DFT (r2SCAN) gives the neutral point defect V_Hf (site 1 of 2) in C₂GaHf₄Se (space group P6̄m2) (32-atom cell, from the pure elements) a defect formation energy of 3.9 eV.

DFT-PBEsol predicts that a neutral Ti interstitial in Ti2S3 (space group P-31c) (40-atom cell, Ti-rich) has a defect formation energy of -1.7 eV.

DFT (r2SCAN) gives the neutral point defect Siᵢ in GeSi₂Ti₅ (space group Ama2) (32-atom cell, from the pure elements) a defect formation energy of -0.2 eV.

PET-OMat-S (machine-learned potential) predicts that a neutral Ti vacancy (site 2 of 4) in Ti6NbBi (space group Amm2) (32-atom cell, from the pure elements) has a defect formation energy of 1.3 eV.

DFT-PBEsol gives a neutral W-on-Rh antisite (site 2 of 3) in WRh3 (space group C2/m) (32-atom cell, Rh-rich) a defect formation energy of 1.8 eV.

MACE-MPA-0 (machine-learned potential) gives the neutral point defect Sn_Sr in Ir₄Sn₄Sr₃ (space group I4̄2m) (33-atom cell, from the pure elements) a defect formation energy of 1.8 eV.

MACE-MPA-0 (machine-learned potential) predicts that a neutral Nb-on-Al antisite (site 3 of 3) in NbCo6Al5 (space group Cmmm) (36-atom cell, from the pure elements) has a defect formation energy of 1.0 eV.

r2SCAN-L gives the neutral point defect Coᵢ in Al₂CoCuNi (space group P3m1) (30-atom cell, from the pure elements) a defect formation energy of -1.2 eV.

r2SCAN+rVV10 predicts that a neutral Ni vacancy in Pt2Ni2Cu2Al9 (space group P-3m1) (45-atom cell, from the pure elements) has a defect formation energy of 2.3 eV.

vdW-DF-C09 gives the neutral point defect In_Te in AgCuIn₂Se₂Te₂ (space group C2) (32-atom cell, from the pure elements) (remark: doubtful: it includes the strain energy of another functional's geometry) a defect formation energy of 1.2 eV.

MACE-MPA-0 (machine-learned potential) predicts that the neutral point defect V_La in CuLa₂Pd₂ (space group Immm) (40-atom cell, from the pure elements) has a defect formation energy of 1.6 eV.

BEEF-vdW gives a neutral Ge vacancy (site 2 of 7) in SnGe13 (space group Imm2) (28-atom cell, Ge-rich) (remark: doubtful: it includes the strain energy of another functional's geometry) a defect formation energy of 1.0 eV.

TM predicts that the neutral point defect Mo_Zr in Ge₆MoZr₂ (space group C222) (36-atom cell, from the pure elements) (remark: doubtful: it includes the strain energy of another functional's geometry) has a defect formation energy of 1.5 eV.

hybrid DFT (HSE06) predicts that the neutral point defect V_Ta (site 1 of 2) in ordered Ta₀.₇₅Nb₀.₂₅W (space group Pmmm) (32-atom cell, from the pure elements) (remark: doubtful: it includes the strain energy of another functional's geometry) has a defect formation energy of 5.5 eV.

DFT-PBEsol predicts that a neutral Pd vacancy in Hf2Pd (space group Fd-3m) (24-atom cell, Pd-rich) has a defect formation energy of 2.7 eV.

DFT (r2SCAN) predicts that the neutral point defect V_Mg in MgPdZr (space group P31m) (27-atom cell, from the pure elements) has a defect formation energy of 0.3 eV.

DFT-PBEsol predicts that the neutral point defect V_B in B₂Ir₃ (space group Fdd2) (30-atom cell, Ir-rich) has a defect formation energy of 1.5 eV.

DFT (LDA) gives the neutral point defect Sbᵢ in ordered InP₀.₂₅Sb₀.₇₅ (space group R3m) (32-atom cell, from the pure elements) (remark: doubtful: it includes the strain energy of another functional's geometry) a defect formation energy of 1.6 eV.

r2SCAN+D3(BJ) predicts that the neutral point defect V_S (site 5 of 10) in Hf₃S₁₀TaZr (space group P3m1) (45-atom cell, from the pure elements) has a defect formation energy of 4.0 eV.

MACE-MPA-0 (machine-learned potential) predicts that a neutral Ir vacancy (next to 8 Ir and 5 Si) in Ir3CoSi2 (space group Pmc21) (24-atom cell, from the pure elements) has a defect formation energy of 0.8 eV.

MACE-MPA-0 (machine-learned potential) gives a neutral Mg vacancy in MgSc2RuC (space group P4/mmm) (30-atom cell, from the pure elements) a defect formation energy of 1.0 eV.

DFT (LDA) gives the neutral point defect Caᵢ in AlCa₂Rh₃Si₄ (space group P4̄m2) (30-atom cell, from the pure elements) (remark: doubtful: it includes the strain energy of another functional's geometry) a defect formation energy of 2.1 eV.

MACE-MPA-0 (machine-learned potential) gives the neutral point defect Oᵢ in Au₂BaMgZn₂ (space group C2/m) (24-atom cell, from the pure elements) a defect formation energy of -3.0 eV.

DFT (r2SCAN) predicts that the neutral point defect V_Al in Al₂Hf₃InNiRh₂ (space group Cm) (27-atom cell, from the pure elements) has a defect formation energy of 3.1 eV.